DFT results

DFT-HSE06 gives monoclinic AgAlS$_2$ [C2/c, no. 15] (remark: doubtful: it relaxed to a cell whose proportions differ from the given one's by over 8%; without LO-TO splitting) a highest optical phonon frequency at Γ of 510 1/cm.

DFT-PBEsol predicts that 15R-SiC ((11$\bar{2}$0) in-plane biaxial strain of +0.8%) (remark: without LO-TO splitting) has a highest optical phonon frequency at Γ of 907 1/cm. Experimentally, unstrained SiC (15R, R3m) has a highest zone-centre phonon of 965 cm⁻¹ (Raman).